First-principles data

## C9H3Cl2NO2S in #15, external pressure of 1.5 GPa
rVV10 results
conduction-band effective mass: 4.72 m0

## Ga4Al2N3AsP2 in #146, (0001) in-plane biaxial strain of +0.8%
rMS-RPBEl results
density of states within about 0.4 eV of the Fermi energy: 0.072 states/eV per atom

## AgCuZnSiS4 in I-4
HSE results
computed bandgap energy: 2.42 eV

## Ta4AuHgC2 in #187
WC results
density of states within about 0.2 eV of the Fermi energy: 0.400 states/eV per atom

## Cr3MnSe8 in #166
HSE results
magnetic moment per atom: 0.85 μB per atom

## TiAl2 in Cmmm, +2.25% biaxial strain in the (100) plane, other dimensions held
r²SCAN results
density of states within about 0.2 eV of the Fermi energy: 0.409 states/eV per atom
E_strained − E_unstrained: 13.32 meV/atom
average in-plane stress (tensile positive): 5.726 GPa

## MnZn3S2Te2 in R-3m
GGA-PBEsol results
atomic volume: 19.3 Å³/atom

## MoInO4 in Cmmm
PBEsol+DMFT results
largest long-lived d-shell local moment in the paramagnetic state: 0.927 μB
highest instantaneous on-site magnetic moment of the d electrons: 1.650 μB

## C20Br14N4 in #2, external pressure of 3 GPa
WC results
conduction-band effective mass: 1.59 m0

## B7P4Sb3 in #160
HSE results
computed bandgap energy: 0.75 eV

## Zr3Ge in #223
optB88-vdW results
atomic volume: 20.5 Å³/atom

## D022 NbNi3, [001] axis strained uniaxially by +1%
r²SCAN results
average strain perpendicular to the loading direction: -0.332 %

## Li10Zn4O9 in #137, (001) in-plane biaxial strain of +1.5%
r2SCAN+D3(BJ)-ATM results
computed bandgap energy: 2.91 eV

## Ni2CoAl5 in #44
SevenNet-l3i5 (machine-learned potential) results
bulk modulus B_0: 150 GPa

## AuTlBr4 in #12
rev-vdW-DF2 results
remark: doubtful
harmonic average of the effective mass of holes over crystal directions: 0.993 m0

## Ag3AlGa2S6 in #157, P31m ordered phase, 33% dissimilar pairs
DFT-LDA results
remark: doubtful: it includes the strain energy of another functional's geometry
E_rel (reference: P31m ordering, 67% unlike pairs): -0.324 meV/atom

## C12F8N4O2 in #12
GGA-PBEsol results
conduction-band effective mass: 5.75 m0

## SrScPt2Ga2 in P-3m1
optB88-vdW results
E_f: -1.02 eV per atom

## Fe2SbO in #74
PBEsol+DMFT results
computed bandgap energy: 0.00 eV

## Sr2ScNbO6 in #12
HSE results
E_f: -3.30 eV per atom

## FePd in #221
EAM (force field) results
remark: not the ground state
bulk modulus B_0: 170 GPa

## Ta2SnS4Se2 in P3m1
HSE06+D3(BJ) results
E_f: -0.80 eV per atom

## Ta8Ni3Pt in #87
r2SCAN-L results
density of states within about 0.4 eV of the Fermi energy: 0.866 states/eV per atom

## YPdSi in P63/mmc
HSE results
second-order elastic constant C33: 77.31 GPa
second-order elastic constant C44: 56.86 GPa
Poisson's ratio (Hill): 0.320
longitudinal sound speed in the polycrystalline material: 4.797 km s⁻¹
v_t (polycrystal): 2.467 km s⁻¹
elastic Debye temperature θ_D: 306.6 K